First-principles data

With rev-vdW-DF2//r2SCAN+rVV10, we obtain for the reaction C3H7O* + H2 → iPrOH + H* at a full inhibitor layer of isopropanol (bound by iPrOH + OH* → C3H7O* + H2O; 3.6 per nm²) on a-Al2O3 with a surface OH coverage of 7.2 per nm² (1.11 nm² surface unit cell) (remark: r2SCAN+rVV10 missed its lab check on layers' densities and losses; one patch of a glass that a learned potential made; the slab has a lower form) an activation barrier (from the adsorbed state) of 1.60 eV, a transition-state energy (relative to the separated reactants) of 1.52 eV, a reaction energy (from the separated reactants to the adsorbed products) of 1.43 eV, a reaction energy (from the separated reactants to the separated products) of 2.27 eV and a desorption energy of the gaseous product of 0.84 eV. With PBE0-D3(BJ)//ωB97X-D3(BJ), we obtain for the gas-phase dissociative ionization e⁻ + Cu(NH2)2 → Cu(NH2) + NH2⁺ + 2 e⁻ (remark: not checked against measurements; the double hybrid and the other functionals disagree) a thermochemical threshold energy at 0 K of 13.89 eV. With rev-vdW-DF2, we obtain for the Ge_Si defect 2.6 Å beneath the Si-terminated MnP-type RhSi(011) surface (cell edges b₀ < a₀ < c₀) a height of Ge above the clean surface's top atoms of -2.49 Å, a displacement of Ge from the lattice site of 0.06 Å, a distance from Ge to the nearest Rh of 2.44 Å, a distance from Ge to the nearest Si of 2.72 Å, a Bader charge of Ge of 0.49 e and a largest displacement of a host atom of 0.18 Å. With ωB97M-V/SMD//B3LYP-D4, we obtain for the transition state in the aqueous cleavage of the Ge-H bond of GeH(GeH3)2-H (a cluster model of germanium) by HF2⁻ (1 further explicit water, etchant at 1 mol/L, direct path with no adduct; at this point: Ge-F forms, Ge-H breaks and H transfer) a Ge-H Wiberg bond order (bond to the leaving group) of 0.41, an intrinsic atomic orbital charge on the central Ge of 0.45 e, an intrinsic atomic orbital charge on the leaving H of -0.27 e and a Ge-F Wiberg bond order (forming bond) of 0.34. With PBEsol ΔSCF on r2SCAN+rVV10 geometries, we obtain for a C atom (in C2H6Al; bonded to 3 H and Al; one of 2 alike) of reacted AlMe3 (split into C2H6AlCl (with Cl from the slab, with no bond to the surface) and CH3 (on Si)) on Si(100)-(2×1), with one Cl on each dimer atom (coverage 0.85 per nm²) (remark: its lab check passed, but had no case like this; other products may be lower) a core-level C 1s binding energy (from the vacuum level of the adsorbate-free surface, calibrated to one measured line) of 288.90 eV. With r2SCAN meta-GGA, we obtain for a Ga atom (bonded to 4 O; to 5 O without the defect; 2.46 Å from the defect) at an O vacancy holding two H (charge +2; as one H on metal and a hydroxyl; the missing O was bonded to 1 In and 2 Ga; nearest metals Ga at 2.0 Å, In at 2.0 Å, Ga at 2.5 Å, Zn at 3.5 Å and Ga at 3.5 Å) in amorphous phase of In-Ga-Zn-O with 2:3:1 cation stoichiometry (remark: not checked against measurements; a learned potential made the glass; without the cell's charged background, about 0.2 eV higher per unit of positive charge; with the core hole its sign may differ) an initial-state Ga 1s binding-energy shift (relative to its element's mean in the defect-free film) of -0.13 eV and an initial-state Ga 1s binding-energy shift (relative to the same atom without the defect) of 0.32 eV. With r2SCAN-D4//ωB97X-D3(BJ), we obtain for the Cl-loss channel forming GaO⁻ in DEA to gaseous GaOCl (remark: not checked against measurements) a thermochemical threshold energy at 0 K of 1.25 eV. Calculations on a native Si interstitial in HfSi (hafnium monosilicide) (Pnma, No. 62) with r2SCAN meta-GGA (remark: not checked against measurements) yield a migration volume (along b) of 6.0 Å³, a Vineyard attempt frequency (along b) of 9.9 THz and a magnitude of the saddle's imaginary frequency (along b) of 3.6 THz. Calculations on H⁻ formation from gaseous MoH5 by electron-induced ion-pair dissociation, leaving a rearranged MoH4⁺ fragment with PBE0-D3(BJ)//ωB97X-D3(BJ) (remark: not checked against measurements) yield a thermochemical threshold energy at 0 K of 9.35 eV. Calculations on a neutral Ge atom on C's site in H-covered diamond(111) (0.88 nm² surface cell) with RPBE//r2SCAN+rVV10 (remark: r2SCAN+rVV10 missed its lab check) yield a segregation energy from the eighth atomic layer to the top atomic layer (negative if favourable) of -2.66 eV, a segregation energy from the eighth atomic layer to the second atomic layer (negative if favourable) of -1.79 eV, a segregation energy from the eighth atomic layer to the third atomic layer (negative if favourable) of -0.73 eV and a segregation energy from the eighth atomic layer to the fourth atomic layer (negative if favourable) of -0.15 eV. With HSE06 on r2SCAN geometries, we obtain for an In atom (neighbours O at 2.12, 2.14, 2.16, 2.16 and 2.43 Å; nearest metal Ga at 3.06 Å; 2.77 Å from the defect) at an O vacancy holding one H (charge 0; as H on metal; the missing O was bonded to 1 In, 1 Ga and 1 Zn; nearest metals Ga at 1.9 Å, In at 2.0 Å, Zn at 2.3 Å, In at 2.8 Å and Ga at 3.0 Å) in amorphous phase of In-Ga-Zn-O with 3:2:1 cation stoichiometry (remark: a learned potential made the glass; it may ionize in a larger cell; this form is never the stable one in HSE06) a net s spin on the atom (in its PAW sphere) of 0.030 electrons, a net p spin on the atom (in its PAW sphere) of 0.019 electrons and a net d spin on the atom (in its PAW sphere) of 0.008 electrons. Calculations on La/Ta co-substituted HfO2 (monoclinic, P21/c) with cation fractions of 3.12% and 3.12%, respectively (fully relaxed, single Hf30LaTaO64 SQS) with r2SCAN+rVV10 (remark: not checked against measurements) yield a Hill bulk modulus of 178 GPa and a Hill shear modulus of 101 GPa. Calculations on a neutral V atom interacting with a neutral Pd atom in vacuum (lowest state identified, spin-unrestricted SCF) with scalar-relativistic r2SCAN yield an expectation value of S² (0.6 Å apart) of 3.77, an expectation value of S² (0.7 Å apart) of 3.78, an expectation value of S² (0.8 Å apart) of 3.79, an expectation value of S² (0.9 Å apart) of 3.80, an expectation value of S² (1 Å apart) of 3.81 and an expectation value of S² (1.1 Å apart) of 3.80. Calculations on vapor-phase Sb(SiH3)2 splitting into neutral Sb(SiH3) and SiH3 fragments with ωB97M-V//ωB97X-D3(BJ) (remark: not checked against measurements) yield a bond dissociation energy at 0 K of 2.39 eV. With DFT (PBEsol), we obtain for tetragonal (P42/nmc) Hf0.5Zr0.5O2 with Lu on 6.25% of the cation sites and compensating vacancies on 1.56% of the O sites (clamped to the polar phase's (111) plane at -2% biaxial strain, in its own lowest orientation, one quasi-random Hf15Zr15Lu2O63 cell) (remark: the same calculation in r2SCAN+rVV10 missed its lab check; the tetragonal cell is distorted, and is tetragonal only on average) a mean static permittivity (at fixed strain) of 34.5, a static permittivity normal to the film (at fixed strain, with its fourfold axis at about 55° to the film's normal) of 37.5, a lowest principal static permittivity (at fixed strain) of 20.9, a middle principal static permittivity (at fixed strain) of 38.0 and a highest principal static permittivity (at fixed strain) of 44.6. Calculations on interstitial H near the interface of Si3N4 with Al0.25Ga0.75N of either polarity (1.2 Å into the Al0.25Ga0.75N from interface 1, the metal face, (0001), of Al0.25Ga0.75N against Si3N4, bonded to 1 N at charge +1, bonded to 2 Al + 1 Ga at charge -1) with r2SCAN meta-GGA (remark: one site in one model; one charge is only metastable; the H stays a proton, with its electrons on the stack's own atoms; the same calculation in HSE06 missed its lab check) yield a transition level above valence band of Al0.25Ga0.75N (+1/0) of 3.04 eV. Calculations on the reaction O-H* + Ru(tmm)(CO)3 → O-Ru(CO)3(tmm·H)* (Ru(tmm)(CO)3 = tricarbonyl(trimethylenemethane)ruthenium) at a full inhibitor layer of bis(dimethylamino)dimethylsilane (bound by SiMe2(NMe2)2 + H* → SiC4H12N* + C2H7N; 1.7 per nm²), less one molecule per cell, on a-HfO2 with a surface OH coverage of 6.7 per nm² (1.19 nm² slab cell, gas phase at 10 Pa) with transition-state theory on optB88-vdW//r2SCAN+rVV10 (remark: not checked against measurements; one patch of a glass that a learned potential made; with estimated vibrations) yield a Arrhenius activation energy of the reaction from the adsorbed state (250 °C) of 1.57 eV, a log10 of the rate constant of the reaction from the adsorbed state in s⁻¹ (250 °C) of -3.5, a log10 of the reverse rate constant in s⁻¹ (250 °C) of 2.9 and a log10 of the forward rate per site in s⁻¹, ignoring the reverse reaction (250 °C) of -6.5. With r2SCAN-D4//ωB97X-D3(BJ), we obtain for the gas-phase dissociative ionization e⁻ + HfI(NMe2) → HfI⁺ + NMe2 + 2 e⁻ (remark: not checked against measurements) a thermochemical threshold energy at 0 K of 10.79 eV. With PBE0-D3(BJ)//ωB97X-D3(BJ), we obtain for the gas-phase dissociative electron attachment e⁻ + GaBr3(NCMe) → GaBr2(NCMe) + Br⁻ (NCMe: acetonitrile) (remark: not checked against measurements) a thermochemical threshold energy at 0 K of 0.46 eV. Calculations on the C interstitial in α-calcium fluoride with r2SCAN with HSE06 band edges (remark: a lower state may be missing; the guest may have taken a host atom's site) yield a highest stable charge of 4 e. Calculations on one Cd atom on free-standing monolayer h-BN with a single B vacancy (where it lands, in a periodic sheet of 71 atoms) with r2SCAN+rVV10 yield a highest filled level relative to the vacuum (on the atom's side) of -4.99 eV and a lowest empty level relative to the vacuum (on the atom's side) of -4.65 eV. Calculations on Re-doped 2H-WSe2 (P63/mmc) with 4.17% of W sites substituted (6.7×10²⁰ cm⁻³) (bulk layered crystal, periodic array of neutral dopants, at the undoped r2SCAN+rVV10 lattice, a competing form, site symmetry -6m2) with r2SCAN+rVV10 (remark: not checked against measurements) yield an energy relative to the preferred form with site symmetry mm2 of 0.03 eV, a mean nearest-neighbor distance of Re of 2.517 Å and a displacement of Re from the lattice site of 0.00 Å. Calculations on the ligand transfer F* + SiCl2(CH3)2 → Cl* + SiFCl(CH3)2, which hands Cl to the added Al atom (originally bonded to 5 F) on alpha-AlF3 (01-12) slab with one surplus AlF3 formula unit on the surface (surface unit cell of 1.92 nm²) with r2SCAN+rVV10 yield a zero-point correction to the activation barrier (from the adsorbed state) of -0.02 eV, a zero-point correction to the transition-state energy (relative to the separated reactants) of 0.01 eV, a zero-point correction to the adsorption energy before reaction of 0.04 eV and a zero-point correction to the reaction energy (from the separated reactants to the separated products) of 0.00 eV. Calculations on OH on Mo(111) with optB88-vdW//rev-vdW-DF2 (remark: the same calculation in rev-vdW-DF2 missed its lab check) yield a formation energy (against H2O(g) and H2(g)) of -1.34 eV. Calculations on wurtzite GaN with Zn on 6.25% of the cation sites and Mo on 2.08% of the cation sites (stress-free, one quasi-random Ga44Zn3MoN48 cell) with r2SCAN+rVV10 yield a density of 6.114 g/cm³, an effective polar phonon frequency (perpendicular to c) of 535 cm-1 and an effective polar phonon frequency (along c) of 499 cm-1. Calculations on off-center Ar on Cu's site in CuAl2 (I4/mcm) with RPBE + defect scattering theory (remark: not checked against measurements; a host atom left its site as it relaxed) yield a residual resistivity in the dilute limit (averaged over directions) of 12.1 μΩ cm per at.%. Calculations on a regular Al-O bond near the interface of Al2O3 on Ga-terminated GaAs(001) (1.2 Å into the amorphous Al2O3 from interface 1, the upper cation-terminated (001) face of GaAs against Al2O3, total charge 0, reaction: Al-O + H2 → Al-H + H-O) with r2SCAN meta-GGA (remark: one path at one site in one model; not checked against measurements) yield an energy of the initial state relative to the neutral site alone and H2 in the gas of 0.59 eV, an energy of the transition state relative to the neutral site alone and H2 in the gas of 1.36 eV and an energy of the final state relative to the neutral site alone and H2 in the gas of 1.12 eV. Calculations on Ru at the Σ9 (221)[1-10] symmetric tilt grain boundary in fcc Cu (1.3 solutes per nm² of boundary) with r2SCAN meta-GGA (remark: this method missed its lab check; the solute's site lies off the boundary plane) yield a segregation energy from its most stable site in bulk Cu (negative if bound) (most stable site) of 0.02 eV. With DFT (PBEsol), we obtain for the band of the O-H stretch of weakly hydrogen-bonded OH bonded to Si (2 modes per cell) at the reacting site after the step O-H* + Si(nPr)(OMe)3 → O-Si(nPr)(OMe)2* + MeOH on (101) surface of α-cristobalite SiO2 with 4.9 Q³ silanols/nm² (1.6 nm² supercell) (remark: not checked against measurements; the product may have lower forms; rough, from few k-points) an infrared intensity (per cell, summed over both in-plane directions) of 970 km/mol. With r2SCAN+rVV10, we obtain for the tetragonal (P42/nmc) phase of HfO2 doped with La on 6.25% of cation sites, with 1.56% of the O sites vacant for charge compensation (on a (111) polar-phase template at 0% epitaxial strain, in its own energetically favored orientation, one Hf30La2O63 quasirandom configuration) (remark: the tetragonal cell is distorted, and is tetragonal only on average) a mean Born effective charge of La of 4.22 e, a mean Born effective charge of Hf of 5.21 e and a mean Born effective charge of O of -2.61 e. Calculations on dissociative electron attachment to gas-phase IrI2 yielding I⁻ and IrI with B2GP-PLYP-D3(BJ)//ωB97X-D3(BJ) (remark: not checked against measurements) yield a thermochemical threshold energy at 0 K of -0.11 eV. With rev-vdW-DF2//r2SCAN+rVV10, we obtain for the reaction aniline → NHPh* + H* (dissociative adsorption) on Co(0001) surface, no adsorbates or surface termination groups (surface cell area 0.84 nm²) (remark: not checked against measurements) an adsorption energy before reaction (negative if bound) of -1.82 eV, a reaction energy (from the separated reactants to the product) of -1.42 eV and a reaction energy (from the separated reactants to the product, at the best site found) of -1.83 eV.